Computed values

formula  space group  case  theory  distance between the Cu-Cu neighbours that the load stretches most (at 15% tensile strain) [Å]
Cu  Fm-3m  in uniaxial strain normal to (111), lateral lattice held  r²SCAN  2.785